Crystal  Space group  System  Theory  Remark  Result
diffusion of the Al self-interstitial along the coincidence interface of Al3Sc(111) with N-terminated TiN(111)  -  1:4 supercell match, relative rotation 0°, with the strain (-3.4% and -3.4%) applied to TiN  r2SCAN  this method missed its lab check; an idealized interface  migration activation energy Ea,m parallel to [101̄] 0.13 eV; migration activation energy Ea,m parallel to [1̄21̄] 0.13 eV; lowest-direction migration energy relative to bulk 0.05 eV; migration barrier in the easiest direction minus the bulk's, plus the segregation energy -0.54 eV
an extra Mg atom in amorphous LaAlO3  -  charge +2, mean over cells  r2SCAN+rVV10 on r2SCAN geometries  not checked against measurements; a learned potential made the glass; a lower path may be missing  migration barrier over 10 Å from the lowest-energy site 2.86 eV
beta-silicon nitride  -  chromium at the silicon position, charge 0, spin 1, about Cs symmetry, nucleus: N with 2 Si at 1.73 Å and 1 Cr at 1.83 Å, 1.83 Å from the atom with the most spin  PBEsol on HSE06 geometries  -  isotropic part of the nitrogen-14 hyperfine tensor -4.84 MHz; ¹⁴N anisotropic hyperfine constant b (A∥ = a + 2b) -0.52 MHz; ¹⁴N quadrupole coupling constant e²qQ/h -1.29 MHz; Voronoi spin population of the atom 0.033 electrons
W(CO)₆ on clean RuAl(110)  -  1.00 intact molecules per nm²  rev-vdW-DF2  the same calculation in r2SCAN+rVV10 missed its lab check; at best metastable, as a reacted form is lower in r2SCAN+rVV10  E_ads (negative for stable adsorption) -3.13 eV
NH₃* + O* -> NH₂* + OH* on Mo (111)  -  -  harmonic transition-state theory on RPBE//rev-vdW-DF2  -  common logarithm of the rate constant of the forward reaction in s⁻¹ per site, at 200 °C and unit coverages 11.6; common logarithm of the rate constant of the forward reaction in s⁻¹ per site, at 300 °C and unit coverages 11.6; common logarithm of the rate constant of the forward reaction in s⁻¹ per site, at 400 °C and unit coverages 11.7; log10 of the reverse rate constant in s⁻¹ at 300 °C, per site at unit coverages 10.6
the gas-phase dissociative ionization e⁻ + C2F6 → C2F5 + F⁺ + 2 e⁻  -  parent molecule: hexafluoroethane  PBE0-D3(BJ)//ωB97X-D3(BJ)  -  0 K thermochemical limit for the reaction 22.61 eV
amorphous mixed oxide of indium, gallium and zinc in the atomic proportions 1:3:2  -  O atom (bonded to 2 Ga and 2 Zn; 3.34 Å from the defect) at an O vacancy holding one H (charge -1; as H on metal; the missing O was bonded to 3 Ga; nearest metals Ga at 1.4 Å, In at 2.1 Å, Zn at 2.4 Å, Ga at 3.3 Å and Ga at 3.4 Å)  HSE06 on r2SCAN geometries  such values missed their lab check; a learned potential made the glass; metals trap two of the electrons, and in HSE06 such forms are almost never as stable as charge +1  oxygen-17 quadrupolar coupling C_Q 3.42 MHz
interstitial O in amorphous In-Ga oxide (In:Ga = 2:1)  -  at a site where it rests at charge 0 as a peroxide ion, with O bonded to In at 2.26 Å, In at 2.35 Å, and O bonded to Ga at 1.93 Å, In at 2.21 Å, In at 2.40 Å  HISS  a learned potential made the glass; not checked against measurements, and a related check on crystals missed; a single hole may be bound too weakly; one site in one model  (-/0) thermodynamic transition level below the conduction band edge 1.66 eV; (-/0) thermodynamic transition level above the valence band edge 1.86 eV
(101̄3)[12̄10] STGB in hcp Re  -  -  r2SCAN + Landauer transport  this method missed its lab check  RA product 0.544 fΩ m²; average reflection probability R 43.0 %; Landauer conductance per unit area 0.7896 ×10¹⁵ S/m²
zirconium nitride  Fm3̄m  (100) surface, 16.1 Å thick slab, relaxed (1×1) surface cell, cleaved between planes 2.29 Å apart, both surfaces terminated by Zr and N, Zr atom 2.36 Å below the topmost atom  r2SCAN  -  outward displacement from the ideal bulk position -0.03 Å; magnitude of the lateral shift from the unrelaxed bulk position 0.00 Å; Bader effective charge Q 1.88 e; shortest zirconium-nitrogen distance 2.293 Å
gas-phase EI fragmentation pathway MnBr₂ + e⁻ → MnBr + Br⁺ + 2e⁻  -  -  r2SCAN-D4//ωB97X-D3(BJ)  not checked against measurements  0 K thermochemical limit for the reaction 15.75 eV
W in place of Ti at the 180° domain wall on (100) in tetragonal PbTiO3  -  with a and b clamped to SrTiO3, charge +2, defect at (0.5, 0.5, 0.5) of the non-polar parent's cell, one defect per 65 Å² of wall  r2SCAN+rVV10  -  shortest bond length of W at its most favourable position at the domain wall 1.79 Å; Bader charge of W at its most stable site at the domain wall 3.11 e; distance from W to its nearest bonded neighbour in the preferred domain 1.79 Å; QB(W), lower-energy domain 3.11 e
CuAu-ordered GaAlAs2  P-4m2  P on Ga's site, an ordered alloy, with the pure elements as reservoirs  rev-vdW-DF2 with HSE06 band edges  not checked against measurements  formation energy with the Fermi level at midgap 2.34 eV; ground-state defect charge for EF − EV = Eg/2 1 e
amorphous SiO2 with 4.1 OH per nm²  -  reaction [C4H9O3P]H* + Hf(NMe2)4 → [C4H9O3P]Hf(NMe2)3* + HNMe2 (Hf(NMe2)4 = tetrakis(dimethylamido)hafnium) at a full inhibitor layer of butylphosphonic acid (bound by BuPO3H2 + OH* → PC4H10O3* + H2O; 3.4 per nm²), 1.45 nm² cell, gas at 10 Pa  transition-state theory on optB88-vdW//r2SCAN+rVV10  not checked against measurements; a chelated product may be lower; from a constrained structure, not a true saddle; one patch of a glass that a learned potential made; the slab has a lower form; the top may be a constrained point on the way into the layer; with estimated vibrations  log10 of net reaction events per site per second at 150 °C, disregarding competing reactions 2.7; log10 of net reaction events per site per second at 250 °C, disregarding competing reactions 1.2; log10 of net reaction events per site per second at 350 °C, disregarding competing reactions 0.2
gas-phase dissociative electron attachment e⁻ + GaMe(SiMe3) → Ga(SiMe3) + CH3⁻  -  -  PBE0-D3(BJ)//ωB97X-D3(BJ)  not checked against measurements  0 K thermochemical limit for the reaction 1.93 eV
wurtzite ZnO with Be on 8.33% of the cation sites  -  (0001) film at -1% biaxial strain, one quasi-random Zn44Be4O48 cell, single domain  r2SCAN  not checked against measurements  stiffness coefficient C11 223 GPa; stiffness coefficient C12 133 GPa; stiffness coefficient C13 117 GPa; stiffness coefficient C33 252 GPa; stiffness coefficient C44 40 GPa
amorphous mixed oxide of indium, gallium and zinc in the atomic proportions 3:1:1  -  In atom (with a share of the trapped electrons; neighbours O at 2.06, 2.07, 2.18 and 2.18 Å; nearest metal In at 2.72 Å; 2.48 Å from the defect) at interstitial H (charge -1; as a hydroxyl; nearest metals Ga at 2.3 Å, In at 2.5 Å, In at 2.5 Å, In at 2.8 Å and Ga at 2.9 Å)  LAK on r2SCAN geometries  such values missed their lab check, which had only other elements; a learned potential made the glass; it may ionize in a larger cell; metals trap two of the electrons, and in HSE06 such forms are almost never as stable as charge +1; includes a lasting rearrangement of the glass  QCC C_Q for In-115 -211 MHz; electric-field-gradient (EFG) asymmetry η 0.75
gaseous MoF(OH)  -  name: fluoro(hydroxo)molybdenum  ωB97X-D3(BJ)  -  harmonic normal-mode frequency no. 1 of 6 counted from the lowest 127 cm^-1; harmonic normal-mode frequency no. 2 of 6 counted from the lowest 407 cm^-1; harmonic normal-mode frequency no. 3 of 6 counted from the lowest 635 cm^-1; harmonic normal-mode frequency no. 4 of 6 counted from the lowest 642 cm^-1; harmonic normal-mode frequency no. 5 of 6 counted from the lowest 690 cm^-1; harmonic normal-mode frequency no. 6 of 6 counted from the lowest 3872 cm^-1
Cu₃Au intermetallic  Pm3̄m  1/2[110](001) slip, glide plane in the 1.87 Å interlayer gap  RPBE on r2SCAN geometries  not checked against measurements  γ_usf with in-plane atomic positions held fixed and relaxation along the plane normal 575 mJ/m²; γ-surface energy at the full slip vector, atoms relaxed only perpendicular to the slip plane 23.2 mJ/m²
breakdown of CC(CF₃)O already adsorbed on ruthenium (0001) into CF₃CO* and adsorbed C  -  -  harmonic transition-state theory on rev-vdW-DF2  this method missed its lab check on barriers  log10 kf(200 °C) in s⁻¹ 7.0; log10 kf(300 °C) in s⁻¹ 8.0; log10 kf(400 °C) in s⁻¹ 8.7; log10 of the reverse rate constant in s⁻¹ at 300 °C, per site at unit coverages 6.6
gaseous SiCl2I2  -  name: dichlorodiiodosilane  binary-encounter-Bethe (BEB) theory on Hartree-Fock orbitals with an ωB97M-V threshold  not checked against measurements  total electron impact ionisation cross-section at 10 eV 0.0543 Å²; total electron impact ionisation cross-section at 12 eV 0.984 Å²; total electron impact ionisation cross-section at 15 eV 3.65 Å²; total electron impact ionisation cross-section at 20 eV 8.40 Å²; total electron impact ionisation cross-section at 30 eV 14.1 Å²; total electron impact ionisation cross-section at 50 eV 17.9 Å²
La-doped, O-deficient tetragonal ZrO₂ (P42/nmc) with La on 12.5% of cation sites and compensating vacancies on 3.12% of O sites  -  film constrained in plane to the (001) net of the polar phase, biaxially strained by 0%, own lowest-energy orientation, alloy modeled by one Zr₂₈La₄O₆₂ SQS  r2SCAN  not checked against measurements; the tetragonal cell is distorted, and is tetragonal only on average  shortest cell edge in the pseudocubic setting 5.150 Å; bpc (apc ≤ bpc ≤ cpc) 5.176 Å; largest of the three pseudocubic cell lengths 5.296 Å
amorphous InGaZnO₄ with a low mass density of 5.53 g cm⁻³  -  O atom (bonded to 1 In, 1 Ga and 2 Zn; 3.76 Å from the defect) at an O vacancy (charge 0; the missing O was bonded to 1 Ga and 2 Zn; nearest metals Ga at 1.4 Å, Zn at 1.8 Å, Ga at 2.9 Å, Zn at 3.1 Å and Ga at 3.8 Å)  r2SCAN  such values missed their lab check; a learned potential made the glass  oxygen-17 quadrupolar coupling C_Q 2.27 MHz; electric-field-gradient (EFG) asymmetry η 0.55
the gas-phase reaction AlMe2(OMe) → AlMe2 + OMe  -  -  ωB97M-V//PBE0-D3(BJ)  not checked against measurements  DH_298 (bond dissociation enthalpy) 489.5 kJ mol⁻¹; reaction free energy at 298 K and 1 bar 444 kJ mol⁻¹; reaction free energy at 500 K and 1 bar 411 kJ mol⁻¹; reaction free energy at 700 K and 1 bar 378 kJ mol⁻¹